Relaxed structures from a DFT study of these cases:
- atomic H on the ferromagnetic Ni(100) surface; 1.8 H atoms/nm²
- subsurface interstitial H under the ferromagnetic Ni(100) surface; 1.8 H atoms/nm²
- inward diffusion of H at the ferromagnetic Ni(100) surface; 1.8 H atoms/nm²
- outward diffusion of H at the ferromagnetic Ni(100) surface; 1.8 H atoms/nm²
- the transition state for diffusion of H into the ferromagnetic Ni(100) surface; 1.8 H atoms/nm²

They can include metastable forms, forms that only their symmetry keeps from distorting, and reference structures, such as a clean host or a free molecule. Many lattices were held, and may come from another functional. Learned potentials proposed many of the starting structures, and made any amorphous part.

A slab (1 H and 63 Ni atoms, net moment 38.3 μB), relaxed in rev-vdW-DF2 with the first 18 atoms held:
64
Lattice="7.4071 0 0 0 7.4071 0 0 0 24" pbc="T T F"
Ni 0 0 5.5
Ni 2.469 0 5.5
Ni 4.938 0 5.5
Ni 0 2.469 5.5
Ni 2.469 2.469 5.5
Ni 4.938 2.469 5.5
Ni 0 4.938 5.5
Ni 2.469 4.938 5.5
Ni 4.938 4.938 5.5
Ni 1.234 1.234 7.246
Ni 3.704 1.234 7.246
Ni 6.173 1.234 7.246
Ni 1.234 3.704 7.246
Ni 3.704 3.704 7.246
Ni 6.173 3.704 7.246
Ni 1.234 6.173 7.246
Ni 3.704 6.173 7.246
Ni 6.173 6.173 7.246
Ni 0 -0.001 8.999
Ni 2.469 0 8.999
Ni 4.938 0 8.999
Ni 0 2.469 8.999
Ni 2.469 2.469 8.999
Ni 4.938 2.469 8.999
Ni 0 4.938 8.997
Ni 2.468 4.938 8.999
Ni 4.939 4.938 8.999
Ni 1.234 1.235 10.747
Ni 3.704 1.234 10.747
Ni 6.173 1.235 10.747
Ni 1.234 3.704 10.748
Ni 3.704 3.704 10.747
Ni 6.173 3.704 10.749
Ni 1.234 6.172 10.749
Ni 3.704 6.172 10.747
Ni 6.173 6.172 10.749
Ni 0 2.471 12.497
Ni 2.467 2.471 12.495
Ni 4.94 2.471 12.495
Ni 0 4.938 12.503
Ni 2.466 4.938 12.496
Ni 4.941 4.938 12.496
Ni 0 7.404 12.497
Ni 2.467 7.405 12.496
Ni 4.94 7.405 12.496
Ni 3.704 1.235 14.222
Ni 1.23 1.235 14.251
Ni 6.177 1.235 14.251
Ni 1.24 3.698 14.263
Ni 3.704 3.709 14.251
Ni 6.167 3.698 14.263
Ni 1.24 6.177 14.263
Ni 3.704 6.167 14.251
Ni 6.167 6.177 14.263
Ni 0 0.002 15.946
Ni 0 2.467 15.946
Ni 0 4.938 15.943
Ni 2.471 4.938 15.947
Ni 4.936 4.938 15.947
Ni 2.476 0.007 15.963
Ni 4.931 0.007 15.962
Ni 2.476 2.462 15.963
Ni 4.931 2.461 15.963
H 3.699 1.231 16.578

A slab (1 H and 63 Ni atoms, net moment 38.3 μB), relaxed in rev-vdW-DF2 with the first 18 atoms held:
64
Lattice="7.4071 0 0 0 7.4071 0 0 0 24" pbc="T T F"
Ni 0 0 5.5
Ni 2.469 0 5.5
Ni 4.938 0 5.5
Ni 0 2.469 5.5
Ni 2.469 2.469 5.5
Ni 4.938 2.469 5.5
Ni 0 4.938 5.5
Ni 2.469 4.938 5.5
Ni 4.938 4.938 5.5
Ni 1.234 1.234 7.246
Ni 3.704 1.234 7.246
Ni 6.173 1.234 7.246
Ni 1.234 3.704 7.246
Ni 3.704 3.704 7.246
Ni 6.173 3.704 7.246
Ni 1.234 6.173 7.246
Ni 3.704 6.173 7.246
Ni 6.173 6.173 7.246
Ni 0 0 9
Ni 2.469 0 8.999
Ni 4.938 0 8.998
Ni 0 2.469 8.999
Ni 2.469 2.469 8.999
Ni 4.938 2.469 8.998
Ni 0.001 4.938 8.999
Ni 2.468 4.938 8.999
Ni 4.938 4.938 8.999
Ni 1.235 1.235 10.748
Ni 3.704 1.234 10.747
Ni 6.172 1.235 10.747
Ni 1.235 3.702 10.749
Ni 3.705 3.704 10.747
Ni 6.172 3.704 10.747
Ni 1.235 6.174 10.75
Ni 3.704 6.172 10.747
Ni 6.172 6.172 10.748
Ni 2.471 2.47 12.496
Ni 4.938 2.47 12.498
Ni 7.406 2.47 12.497
Ni 0.002 4.938 12.495
Ni 2.467 4.938 12.494
Ni 4.938 4.938 12.498
Ni 2.471 7.406 12.497
Ni 4.938 7.406 12.498
Ni 7.406 7.406 12.497
Ni 1.235 1.235 14.248
Ni 3.703 1.235 14.251
Ni 6.173 1.235 14.251
Ni 1.235 3.701 14.253
Ni 3.708 3.703 14.256
Ni 6.169 3.703 14.256
Ni 1.235 6.175 14.253
Ni 3.708 6.172 14.256
Ni 6.169 6.172 14.256
Ni 0.009 2.472 15.943
Ni 2.462 2.472 15.944
Ni 2.471 4.938 15.941
Ni 4.938 4.938 15.945
Ni 7.406 4.938 15.941
Ni 0.009 7.404 15.943
Ni 2.462 7.405 15.943
Ni 4.939 0.008 15.978
Ni 4.939 2.461 15.978
H 4.942 1.234 17.039

A slab (1 H and 63 Ni atoms, net moment 37.9 μB), relaxed in rev-vdW-DF2 with the first 18 atoms held:
64
Lattice="7.4071 0 0 0 7.4071 0 0 0 24" pbc="T T F"
Ni 0 0 5.5
Ni 2.469 0 5.5
Ni 4.938 0 5.5
Ni 0 2.469 5.5
Ni 2.469 2.469 5.5
Ni 4.938 2.469 5.5
Ni 0 4.938 5.5
Ni 2.469 4.938 5.5
Ni 4.938 4.938 5.5
Ni 1.234 1.234 7.246
Ni 3.704 1.234 7.246
Ni 6.173 1.234 7.246
Ni 1.234 3.704 7.246
Ni 3.704 3.704 7.246
Ni 6.173 3.704 7.246
Ni 1.234 6.173 7.246
Ni 3.704 6.173 7.246
Ni 6.173 6.173 7.246
Ni 0 0 8.999
Ni 2.469 0 8.999
Ni 4.938 0 8.999
Ni 0 2.469 8.999
Ni 2.469 2.469 8.999
Ni 4.938 2.469 8.999
Ni 0 4.938 8.999
Ni 2.469 4.938 8.999
Ni 4.938 4.938 8.999
Ni 1.235 1.234 10.748
Ni 3.704 1.234 10.748
Ni 6.172 1.234 10.748
Ni 1.235 3.703 10.748
Ni 3.704 3.703 10.748
Ni 6.172 3.703 10.748
Ni 1.235 6.172 10.746
Ni 3.704 6.172 10.748
Ni 6.172 6.172 10.748
Ni 4.938 0 12.497
Ni 2.471 2.469 12.495
Ni 4.938 2.469 12.498
Ni 7.406 2.468 12.495
Ni 2.47 4.939 12.495
Ni 4.938 4.938 12.496
Ni 7.406 4.939 12.495
Ni 2.47 7.404 12.495
Ni 7.406 7.404 12.495
Ni 1.235 1.2 14.246
Ni 1.235 3.735 14.248
Ni 3.704 1.232 14.253
Ni 6.171 1.232 14.254
Ni 3.705 3.706 14.254
Ni 6.172 3.705 14.254
Ni 1.235 6.171 14.259
Ni 3.705 6.172 14.257
Ni 6.171 6.172 14.257
H 1.235 2.464 15.307
Ni 4.938 2.468 15.941
Ni 4.938 0.005 15.953
Ni 4.938 4.931 15.954
Ni 2.474 4.952 15.96
Ni 7.402 4.951 15.959
Ni 2.474 7.393 15.959
Ni 7.402 7.393 15.959
Ni 2.617 2.47 16.073
Ni 7.259 2.47 16.073

A slab (1 H and 63 Ni atoms, net moment 38.1 μB), relaxed in rev-vdW-DF2 with the first 18 atoms held:
64
Lattice="7.4071 0 0 0 7.4071 0 0 0 24" pbc="T T F"
Ni 0 0 5.5
Ni 2.469 0 5.5
Ni 4.938 0 5.5
Ni 0 2.469 5.5
Ni 2.469 2.469 5.5
Ni 4.938 2.469 5.5
Ni 0 4.938 5.5
Ni 2.469 4.938 5.5
Ni 4.938 4.938 5.5
Ni 1.234 1.234 7.246
Ni 3.704 1.234 7.246
Ni 6.173 1.234 7.246
Ni 1.234 3.704 7.246
Ni 3.704 3.704 7.246
Ni 6.173 3.704 7.246
Ni 1.234 6.173 7.246
Ni 3.704 6.173 7.246
Ni 6.173 6.173 7.246
Ni 0 2.471 8.998
Ni 2.467 2.471 8.999
Ni 4.94 2.471 8.999
Ni 0 4.938 8.999
Ni 2.467 4.938 8.998
Ni 4.94 4.938 8.998
Ni 0 7.406 8.998
Ni 2.467 7.405 8.999
Ni 4.94 7.405 8.999
Ni 1.225 1.235 10.746
Ni 3.704 1.235 10.72
Ni 6.182 1.235 10.746
Ni 3.704 3.713 10.746
Ni 3.703 6.163 10.746
Ni 1.233 3.705 10.751
Ni 6.174 3.705 10.751
Ni 1.233 6.171 10.751
Ni 6.174 6.171 10.751
Ni 0 0.002 12.51
H 3.704 1.232 12.505
Ni 0 2.468 12.51
Ni 2.443 2.496 12.511
Ni 4.964 2.496 12.511
Ni 0 4.938 12.509
Ni 2.471 4.938 12.51
Ni 4.936 4.938 12.51
Ni 2.443 7.382 12.511
Ni 4.964 7.382 12.511
Ni 1.226 1.235 14.284
Ni 3.704 1.235 14.312
Ni 6.181 1.235 14.284
Ni 1.233 3.706 14.278
Ni 3.704 3.713 14.285
Ni 6.174 3.706 14.278
Ni 1.233 6.171 14.278
Ni 3.704 6.165 14.284
Ni 6.174 6.171 14.278
Ni 0 2.472 15.973
Ni 2.464 2.473 15.973
Ni 4.943 2.473 15.973
Ni 0 4.939 15.972
Ni 2.466 4.939 15.973
Ni 4.941 4.939 15.973
Ni 0 7.404 15.973
Ni 2.464 7.403 15.973
Ni 4.943 7.403 15.973

A slab (1 H and 63 Ni atoms, net moment 37.9 μB), relaxed in rev-vdW-DF2 with the first 18 atoms held:
64
Lattice="7.4071 0 0 0 7.4071 0 0 0 24" pbc="T T F"
Ni 0 0 5.5
Ni 2.469 0 5.5
Ni 4.938 0 5.5
Ni 0 2.469 5.5
Ni 2.469 2.469 5.5
Ni 4.938 2.469 5.5
Ni 0 4.938 5.5
Ni 2.469 4.938 5.5
Ni 4.938 4.938 5.5
Ni 1.234 1.234 7.246
Ni 3.704 1.234 7.246
Ni 6.173 1.234 7.246
Ni 1.234 3.704 7.246
Ni 3.704 3.704 7.246
Ni 6.173 3.704 7.246
Ni 1.234 6.173 7.246
Ni 3.704 6.173 7.246
Ni 6.173 6.173 7.246
Ni 0 2.476 8.996
Ni 2.475 2.476 8.993
Ni 4.932 2.476 8.993
Ni 0 4.938 9.004
Ni 2.47 4.938 9.004
Ni 4.937 4.938 9.004
Ni 0 7.4 8.996
Ni 2.475 7.4 8.993
Ni 4.932 7.4 8.993
Ni 1.3 1.235 10.709
Ni 6.107 1.235 10.709
Ni 3.704 1.234 10.76
Ni 1.237 3.71 10.758
Ni 3.704 3.703 10.763
Ni 6.17 3.71 10.758
Ni 1.237 6.165 10.758
Ni 3.704 6.173 10.762
Ni 6.17 6.165 10.758
H 0 1.235 11.647
Ni 2.476 2.473 12.525
Ni 4.931 2.473 12.525
Ni 0 4.938 12.527
Ni 2.468 4.938 12.521
Ni 4.939 4.938 12.521
Ni 2.476 7.403 12.525
Ni 4.931 7.403 12.525
Ni 0 2.539 12.575
Ni 0 7.338 12.575
Ni 1.241 1.234 14.294
Ni 3.703 1.234 14.285
Ni 6.166 1.234 14.294
Ni 1.243 3.712 14.303
Ni 3.703 3.706 14.29
Ni 6.164 3.712 14.303
Ni 1.243 6.164 14.303
Ni 3.703 6.17 14.289
Ni 6.164 6.164 14.303
Ni 0 0.001 15.979
Ni 2.472 0.001 15.982
Ni 4.935 0.001 15.982
Ni 0 2.467 15.979
Ni 2.472 2.467 15.982
Ni 4.935 2.467 15.982
Ni 0 4.938 15.992
Ni 2.474 4.938 15.992
Ni 4.933 4.938 15.992

A slab (1 H and 63 Ni atoms, net moment 38 μB), relaxed in rev-vdW-DF2 with the first 18 atoms held:
64
Lattice="7.4071 0 0 0 7.4071 0 0 0 24" pbc="T T F"
Ni 0 0 5.5
Ni 2.469 0 5.5
Ni 4.938 0 5.5
Ni 0 2.469 5.5
Ni 2.469 2.469 5.5
Ni 4.938 2.469 5.5
Ni 0 4.938 5.5
Ni 2.469 4.938 5.5
Ni 4.938 4.938 5.5
Ni 1.234 1.234 7.246
Ni 3.704 1.234 7.246
Ni 6.173 1.234 7.246
Ni 1.234 3.704 7.246
Ni 3.704 3.704 7.246
Ni 6.173 3.704 7.246
Ni 1.234 6.173 7.246
Ni 3.704 6.173 7.246
Ni 6.173 6.173 7.246
Ni 0 0.004 8.995
Ni 2.469 0.002 8.999
Ni 4.938 0.002 8.999
Ni 0 2.465 8.995
Ni 2.469 2.467 8.999
Ni 4.938 2.467 8.999
Ni 0 4.938 8.995
Ni 2.469 4.938 9.001
Ni 4.938 4.938 9.001
Ni 1.228 3.696 10.741
Ni 3.704 3.696 10.745
Ni 6.179 3.696 10.741
Ni 1.228 6.181 10.741
Ni 3.703 6.18 10.745
Ni 6.18 6.181 10.741
Ni 1.234 1.235 10.753
Ni 3.703 1.235 10.753
Ni 6.173 1.235 10.753
Ni 2.468 0.007 12.508
Ni 4.939 0.007 12.508
Ni 0 2.471 12.511
Ni 2.468 2.463 12.508
Ni 4.939 2.463 12.508
Ni 0 4.938 12.506
Ni 2.402 4.938 12.457
Ni 5.005 4.938 12.457
Ni 0 7.406 12.511
H 3.704 4.939 13.385
Ni 1.237 1.235 14.273
Ni 3.703 1.235 14.289
Ni 6.17 1.235 14.273
Ni 3.703 3.642 14.339
Ni 1.23 3.701 14.281
Ni 6.176 3.701 14.281
Ni 1.23 6.176 14.281
Ni 3.703 6.236 14.339
Ni 6.176 6.176 14.281
Ni 0 0.004 15.971
Ni 2.453 0.011 15.995
Ni 4.954 0.011 15.995
Ni 0 2.466 15.971
Ni 2.453 2.459 15.994
Ni 4.954 2.459 15.994
Ni 0 4.939 15.972
Ni 2.456 4.939 15.988
Ni 4.951 4.939 15.988

A slab (1 H and 63 Ni atoms, net moment 37.9 μB), relaxed in rev-vdW-DF2 with the first 18 atoms held:
64
Lattice="7.4071 0 0 0 7.4071 0 0 0 24" pbc="T T F"
Ni 0 0 5.5
Ni 2.469 0 5.5
Ni 4.938 0 5.5
Ni 0 2.469 5.5
Ni 2.469 2.469 5.5
Ni 4.938 2.469 5.5
Ni 0 4.938 5.5
Ni 2.469 4.938 5.5
Ni 4.938 4.938 5.5
Ni 1.234 1.234 7.246
Ni 3.704 1.234 7.246
Ni 6.173 1.234 7.246
Ni 1.234 3.704 7.246
Ni 3.704 3.704 7.246
Ni 6.173 3.704 7.246
Ni 1.234 6.173 7.246
Ni 3.704 6.173 7.246
Ni 6.173 6.173 7.246
Ni 0 0 8.999
Ni 2.469 0 8.999
Ni 4.938 0 8.999
Ni 0 2.469 8.999
Ni 2.469 2.469 8.999
Ni 4.938 2.469 8.999
Ni 0 4.938 8.999
Ni 2.469 4.938 8.999
Ni 4.938 4.938 9
Ni 1.235 1.235 10.747
Ni 3.704 1.235 10.748
Ni 6.173 1.235 10.748
Ni 1.235 3.704 10.748
Ni 3.704 3.703 10.748
Ni 6.173 3.703 10.748
Ni 1.235 6.172 10.749
Ni 3.704 6.173 10.748
Ni 6.173 6.173 10.748
Ni 0.002 -0.001 12.496
Ni 2.467 -0.001 12.495
Ni 0.002 2.47 12.495
Ni 2.467 2.469 12.495
Ni 4.938 2.47 12.495
Ni 0 4.938 12.496
Ni 2.469 4.938 12.496
Ni 4.938 4.938 12.497
Ni 4.938 7.406 12.495
Ni 3.673 1.234 14.25
Ni 6.204 1.235 14.25
Ni 1.235 1.235 14.26
Ni 1.235 3.705 14.256
Ni 3.701 3.704 14.252
Ni 6.175 3.704 14.253
Ni 1.235 6.171 14.257
Ni 3.702 6.172 14.253
Ni 6.175 6.173 14.253
H 4.938 1.238 15.317
Ni 4.938 4.94 15.938
Ni 0.014 2.475 15.959
Ni 2.455 2.476 15.959
Ni 2.476 4.938 15.952
Ni 7.401 4.938 15.952
Ni 0.014 7.401 15.959
Ni 2.456 7.401 15.959
Ni 4.939 2.622 16.076
Ni 4.939 7.26 16.074

A slab (1 H and 63 Ni atoms, net moment 38 μB), relaxed in rev-vdW-DF2 with the first 18 atoms held:
64
Lattice="7.4071 0 0 0 7.4071 0 0 0 24" pbc="T T F"
Ni 0 0 5.5
Ni 2.469 0 5.5
Ni 4.938 0 5.5
Ni 0 2.469 5.5
Ni 2.469 2.469 5.5
Ni 4.938 2.469 5.5
Ni 0 4.938 5.5
Ni 2.469 4.938 5.5
Ni 4.938 4.938 5.5
Ni 1.234 1.234 7.246
Ni 3.704 1.234 7.246
Ni 6.173 1.234 7.246
Ni 1.234 3.704 7.246
Ni 3.704 3.704 7.246
Ni 6.173 3.704 7.246
Ni 1.234 6.173 7.246
Ni 3.704 6.173 7.246
Ni 6.173 6.173 7.246
Ni 0 0 8.998
Ni 2.469 0 8.998
Ni 4.938 0 8.999
Ni 0 2.469 8.999
Ni 2.469 2.469 8.999
Ni 4.938 2.469 9
Ni 0 4.938 8.998
Ni 2.469 4.938 8.998
Ni 4.938 4.938 8.999
Ni 1.235 1.233 10.748
Ni 3.701 1.232 10.748
Ni 6.175 1.232 10.748
Ni 1.235 3.704 10.748
Ni 3.701 3.706 10.748
Ni 6.175 3.706 10.748
Ni 1.235 6.172 10.75
Ni 3.702 6.172 10.748
Ni 6.174 6.172 10.748
Ni 0.009 2.469 12.498
Ni 2.461 2.469 12.498
Ni 4.939 2.469 12.469
Ni 0.002 4.94 12.5
Ni 2.467 4.939 12.5
Ni 4.938 4.947 12.497
Ni 0.002 7.405 12.501
Ni 2.467 7.405 12.5
Ni 4.938 7.398 12.498
H 4.934 2.469 14.229
Ni 1.235 1.236 14.27
Ni 3.678 1.209 14.274
Ni 6.198 1.209 14.273
Ni 1.235 3.702 14.27
Ni 3.679 3.729 14.274
Ni 6.198 3.728 14.273
Ni 1.235 6.172 14.267
Ni 3.705 6.172 14.27
Ni 6.171 6.172 14.27
Ni 0.011 2.469 15.976
Ni 2.458 2.469 15.976
Ni 4.94 2.468 16.015
Ni 0.003 4.942 15.971
Ni 2.465 4.942 15.971
Ni 4.938 4.949 15.976
Ni 0.003 7.403 15.97
Ni 2.465 7.403 15.971
Ni 4.939 7.395 15.975
